Calculated properties

Q: What does r²SCAN+rVV10 give for orthorhombic In<sub>4</sub>SeS<sub>5</sub> (#59)?
A: The density is 4.77 g/cm³, the energy above competing phases is 69 meV/atom and the cohesive energy is 3.54 eV/atom.

Task: estimate the DFT-r2SCAN result for orthorhombic barium scandium oxide (Ba<sub>2</sub>Sc<sub>2</sub>O<sub>5</sub>) (#46).
Answer: density 5.03 g/cm³, energy above competing phases 33 meV/atom and cohesive energy 6.33 eV/atom

Task: estimate the DFT-r2SCAN result for hexagonal LaZnAsO (#186).
Answer: density 6.24 g/cm³, energy above competing phases 73 meV/atom and cohesive energy 4.78 eV/atom

Task: estimate the DFT-r2SCAN result for trigonal magnesium chromium telluride (MgCr<sub>9</sub>Te<sub>10</sub>) (#164).
Answer: density 6.12 g/cm³, energy above competing phases 43 meV/atom, cohesive energy 3.22 eV/atom and states at Fermi level 0.37 per eV per atom

Q: What does DFT-r2SCAN give for trigonal lanthanum beryllium silicide (La<sub>2</sub>Be<sub>31</sub>Si<sub>2</sub>) (#147)?
A: The density is 2.89 g/cm³, the cohesive energy is 3.94 eV/atom and the states at Fermi level is 0.155 per eV per atom.

Q: What does DFT-r2SCAN give for hexagonal Sr<sub>3</sub>RhPt<sub>2</sub>Sn<sub>3</sub> intermetallic (#189)?
A: The density is 8.58 g/cm³, the energy above competing phases is 34 meV/atom, the cohesive energy is 4.36 eV/atom and the states at Fermi level is 0.33 per eV per atom.

Q: What does DFT-r2SCAN give for monoclinic uranium hafnium carbide (U<sub>3</sub>Hf<sub>5</sub>C<sub>8</sub>) (#12)?
A: The density is 12.92 g/cm³, the energy above competing phases is 36 meV/atom, the cohesive energy is 7.56 eV/atom and the states at Fermi level is 0.43 per eV per atom.

Q: What does DFT-r2SCAN give for monoclinic MoPt<sub>2</sub> intermetallic (#10)?
A: The density is 17.69 g/cm³, the energy above competing phases is 123 meV/atom, the cohesive energy is 5.93 eV/atom and the states at Fermi level is 0.84 per eV per atom.

Q: What does DFT-r2SCAN give for rhombohedral Zr<sub>26</sub>Pd<sub>27</sub>Sn<sub>25</sub> intermetallic (#146)?
A: The density is 8.18 g/cm³, the energy above competing phases is 33 meV/atom, the cohesive energy is 5.19 eV/atom and the states at Fermi level is 0.18 per eV per atom.

Q: What does DFT-r2SCAN give for Mg2TaN3 (C2/m)?
A: The density is 7.23 g/cm³, the energy above competing phases is -205 meV/atom and the cohesive energy is 5.61 eV/atom.

Q: What does DFT-r2SCAN give for orthorhombic CuAg<sub>14</sub>Sn intermetallic (#47)?
A: The density is 10.10 g/cm³, the energy above competing phases is 40 meV/atom, the cohesive energy is 2.91 eV/atom and the states at Fermi level is 0.28 per eV per atom.

Q: What does DFT-r2SCAN give for monoclinic CaHf<sub>4</sub>Nb<sub>6</sub>Sn<sub>4</sub>C<sub>8</sub> (#10)?
A: The density is 8.52 g/cm³, the cohesive energy is 6.79 eV/atom and the states at Fermi level is 0.211 per eV per atom.

Task: estimate the DFT-r2SCAN result for tetragonal Mn<sub>2</sub>Ga<sub>3</sub> intermetallic (#83).
Answer: density 7.35 g/cm³, energy above competing phases 28 meV/atom, cohesive energy 3.17 eV/atom and states at Fermi level 0.30 per eV per atom

Task: estimate the r²SCAN+rVV10 result for orthorhombic lead tantalum fluoride (Pb<sub>3</sub>TaF<sub>11</sub>) (#63).
Answer: density 8.59 g/cm³ and cohesive energy 4.79 eV/atom

Task: estimate the DFT-r2SCAN result for monoclinic potassium scandium selenide (KSc<sub>30</sub>Se<sub>45</sub>) (#12).
Answer: density 4.04 g/cm³, energy above competing phases 36 meV/atom, cohesive energy 5.03 eV/atom and states at Fermi level 0.18 per eV per atom

Task: estimate the DFT-r2SCAN result for half-Heusler YAuSn.
Answer: density 8.95 g/cm³, energy above competing phases -175 meV/atom and cohesive energy 4.54 eV/atom